Computed values

Compound, Case, Theory, Remark, Total electron-impact ionization cross section at 70 eV [Å²], Total electron-impact ionization cross section at 100 eV [Å²], Total electron-impact ionization cross section at 200 eV [Å²], Total electron-impact ionization cross section at 500 eV [Å²], Total electron-impact ionization cross section at 1000 eV [Å²]
gaseous ZnH(NHtBu), name: (tert-butylamido)hydridozinc, binary-encounter-Bethe (BEB) theory on G0W0 levels//ωB97X-D3(BJ), not checked against measurements, 17.4, 17.1, 14.1, 8.70, 5.43
gaseous Zr(OMe)4(PH3), name: tetramethoxo(phosphine)zirconium, binary-encounter-Bethe (BEB) theory on G0W0 levels//ωB97X-D3(BJ), not checked against measurements, 29.9, 29.4, 23.7, 14.1, 8.59
gaseous Se(OH)(OiPr), name: hydroxo(isopropoxo)selenium, binary-encounter-Bethe (BEB) theory on G0W0 levels//ωB97X-D3(BJ), not checked against measurements, 16.5, 16.1, 12.9, 7.64, 4.64
gaseous MgCp(iPr), name: (cyclopentadienyl)(isopropyl)magnesium, binary-encounter-Bethe (BEB) theory on G0W0 levels//ωB97X-D3(BJ), not checked against measurements, 24.4, 23.3, 18.0, 10.3, 6.21
gaseous 1-C4H8, name: 1-butene, binary-encounter-Bethe (BEB) theory on G0W0 levels//ωB97X-D3(BJ), not checked against measurements, 11.2, 10.8, 8.50, 4.94, 2.98
gaseous SiHBrI2, name: bromodiiodosilane, binary-encounter-Bethe (BEB) theory on G0W0 levels//ωB97X-D3(BJ), not checked against measurements, 18.3, 16.7, 12.1, 6.63, 3.90
gaseous Co(SiCl3)(CO)3, name: tricarbonyl(trichlorosilyl)cobalt, binary-encounter-Bethe (BEB) theory on G0W0 levels//ωB97X-D3(BJ), not checked against measurements, 24.6, 24.7, 20.7, 12.8, 7.95
gaseous AlMe3(thf), name: trimethyl(tetrahydrofuran)aluminium, binary-encounter-Bethe (BEB) theory on G0W0 levels//ωB97X-D3(BJ), not checked against measurements, 25.9, 25.0, 19.6, 11.3, 6.85
gaseous MoO2(NEt2), name: (diethylamido)dioxomolybdenum, binary-encounter-Bethe (BEB) theory on G0W0 levels//ωB97X-D3(BJ), not checked against measurements, 21.5, 21.3, 17.4, 10.4, 6.37
gaseous Ru(CO)4(PF3), name: tetracarbonyl(trifluorophosphine)ruthenium, binary-encounter-Bethe (BEB) theory on G0W0 levels//ωB97X-D3(BJ), not checked against measurements, 22.3, 23.0, 19.9, 12.6, 7.86
gaseous RuCl(CO), name: carbonylchlororuthenium, binary-encounter-Bethe (BEB) theory on G0W0 levels//ωB97X-D3(BJ), not checked against measurements; a ground state's spin is unsure, 12.5, 12.2, 9.87, 5.90, 3.61
gaseous Ti(OMe)4(OMe2), name: (dimethyl ether)tetramethoxotitanium, binary-encounter-Bethe (BEB) theory on Hartree-Fock orbitals with an ωB97M-V threshold, not checked against measurements, 27.0, 27.2, 22.7, 13.8, 8.49
gaseous SiCpMe, name: (cyclopentadienyl)(methyl)silicon, binary-encounter-Bethe (BEB) theory on G0W0 levels//ωB97X-D3(BJ), not checked against measurements, 19.5, 18.6, 14.2, 8.14, 4.88
gaseous GaMe2(SiCl3), name: dimethyl(trichlorosilyl)gallium, binary-encounter-Bethe (BEB) theory on G0W0 levels//ωB97X-D3(BJ), not checked against measurements, 22.8, 21.9, 17.1, 10.0, 6.10
gaseous Mo(CO)2(PF3), name: dicarbonyl(trifluorophosphine)molybdenum, binary-encounter-Bethe (BEB) theory on G0W0 levels//ωB97X-D3(BJ), not checked against measurements, 18.4, 18.6, 15.8, 9.86, 6.13
gaseous iPrCpH, name: 1-isopropylcyclopentadiene, binary-encounter-Bethe (BEB) theory on G0W0 levels//ωB97X-D3(BJ), not checked against measurements, 21.2, 20.5, 16.1, 9.33, 5.63